Simulation summary

1. monoclinic K2CN2 (potassium carbodiimide) (C2/m): r²SCAN bulk over shear modulus 2.41, longitudinal sound speed 4.93 km/s, transverse sound speed 2.55 km/s, mean sound speed 2.85 km/s, Debye temperature 324 K, minimum lattice thermal conductivity 0.81 W/(m K)
2. tetragonal La2RuCuN (P4/mmm): r²SCAN (remark: metallic, and in good metals electrons carry most of the heat) bulk over shear modulus 2.48, longitudinal sound speed 4.69 km/s, transverse sound speed 2.40 km/s, mean sound speed 2.69 km/s, Debye temperature 291 K, minimum lattice thermal conductivity 0.70 W/(m K)
3. orthorhombic Y4PtS2 (Cmcm): r²SCAN (remark: metallic, and in good metals electrons carry most of the heat) bulk over shear modulus 1.85, longitudinal sound speed 4.81 km/s, transverse sound speed 2.70 km/s, mean sound speed 3.00 km/s, Debye temperature 311 K, minimum lattice thermal conductivity 0.69 W/(m K)
4. rhombohedral Pt3GaO8 (R-3m): r²SCAN+rVV10 (remark: metallic, and in good metals electrons carry most of the heat) bulk over shear modulus 2.00, longitudinal sound speed 3.93 km/s, transverse sound speed 2.15 km/s, mean sound speed 2.40 km/s, Debye temperature 316 K, minimum lattice thermal conductivity 0.90 W/(m K)